Calculated properties

compound & symmetry & system & functional & remark & result \\
\hline
SrPbSnO$_{4}$ & Cmcm & - & PBEsol & - & mean electron mass 0.41 m_e \\
Pt$_{4}$Cu$_{2}$InGa & I4/mmm & - & LAK & - & density of states within about 0.2 eV of the Fermi level 0.242 states/eV per atom \\
Zr5Se4 & I4/m & - & PBEsol & - & density of states within about 0.2 eV of the Fermi level 0.643 states/eV per atom \\
Pd$_{3}$In$_{2}$Sn$_{3}$ & R-3m & - & HSE06 & - & volume 20.6 Å³/atom \\
IrCo$_{5}$Pt$_{2}$ & Amm2 & - & MACE-MPA-0 (machine-learned potential) & - & bulk modulus 236 GPa \\
HfSn$_{2}$PtS$_{8}$ & C2/m & - & PBEsol & - & volume 22.1 Å³/atom \\
MgMnCoPt & P-43m & - & HSE06 & - & calculated band gap 0.00 eV \\
CuWO$_{3}$F$_{2}$ & P2$_{1}$/m & at p = 8 GPa & HSE06 & doubtful: the k-points may have missed a band edge, or a crossing of bands & calculated band gap 4.29 eV \\
CaEuFe$_{4}$Si$_{4}$ & Cmmm & -3% biaxial strain parallel to (010) & PBEsol+SOC & - & calculated band gap 0.00 eV \\
SnGeC10 & P3m1 & - & MS0 & - & density of states within about 0.4 eV of the Fermi level 0.122 states/eV per atom \\
dhcp Al & - & ε$_{biax}$ = +2.25% in the (0001) plane, all other strains zero & EAM (force field) & - & energy relative to the unstrained cell 8.930 meV/atom; mean in-plane stress, positive in tension 3.681 GPa \\
W$_{3}$MnSe$_{8}$ & R-3m & - & HSE06 & - & largest spin moment on one atom 3.887 μB \\